Calculated properties

According to DFT-PBEsol, Mg2ZnS2Se in I4mm (remark: doubtful) has a mean electron effective mass of 0.38 m_e. According to r²SCAN+D3(BJ), MoSSe₃Te₂W₂ in Cm has a mean electron effective mass of 0.62 m_e. According to rVV10, a sheet of BrINbSe₂ in P-1 (4 ML) has a mean electron effective mass of 0.90 m_e. According to DFT-r2SCAN, FrRbCu2Te2 in Cm has a mean electron effective mass of 0.23 m_e. At the r²SCAN+D3(BJ) level, In3GaTeSe2S in Pm shows a mean electron effective mass of 0.16 m_e. According to DFT (LDA), Ba₂GePbS₈Sr₂ in Pm has a mean electron effective mass of 0.51 m_e. According to DFT-PBEsol, Al₄As₂InSb₃ in Cm (remark: doubtful) has a mean electron effective mass of 0.25 m_e. At the HSE06+D3(BJ) level, a sheet of InSbTe₃ in Pnma (number of layers: 1) shows a mean electron effective mass of 0.65 m_e. At the DFT-r2SCAN level, ordered Sr₀.₇₅Ca₀.₂₅O in Pm-3m shows a mean electron effective mass of 0.53 m_e. According to DFT-r2SCAN, AlInO₆Sc₂ in Cm has a mean electron effective mass of 0.53 m_e. According to r²SCAN+D3(BJ), a sheet of TiP2O6F2 in P-3m1 (1 layer) has a mean electron effective mass of 1.04 m_e. According to rev-vdW-DF2, HfMo₄O₁₆Zr in C2/m has a mean electron effective mass of 1.03 m_e. According to MVS, AgBC₄P₄ in P-43m has a mean electron effective mass of 1.84 m_e. At the mTASK level, BeTe₂Zn in Cm (remark: doubtful) shows a mean electron effective mass of 0.28 m_e. At the DFT-r2SCAN level, LuO₃Y in R-3 shows a mean electron effective mass of 0.47 m_e. According to rev-vdW-DF2, a sheet of SnPt2Se6 in P-31m (1 layer) has a mean electron effective mass of 0.58 m_e. According to DFT-r2SCAN, PbS₅SeSn₅ in P1 (remark: doubtful: it relaxed to a cell whose proportions differ from the given one's by over 8%) has a mean electron effective mass of 0.41 m_e. At the MGGAC level, Be₄Li₃NaSb₄ in I4mm shows a mean electron effective mass of 0.34 m_e. At the EV93 level, Ag₂CoF₆Pd in P-1 (remark: doubtful: the gap is so narrow that the bands may be inverted) shows a mean electron effective mass of 1.93 m_e. At the WC level, BaGa2O4 in P6322 shows a mean electron effective mass of 0.35 m_e. According to DFT-PBEsol, Ca₂MoN₃ in P-1 has a mean electron effective mass of 0.88 m_e. At the DFT (LDA) level, a sheet of H3CdSI3 in P1 (2 layers) shows a mean electron effective mass of 0.39 m_e. According to HISS+SOC, Cd₂HgO₃ in Imm2 has a mean electron effective mass of 0.16 m_e. According to TPSS, HfO₈Sn₃ in P2 has a mean electron effective mass of 0.28 m_e.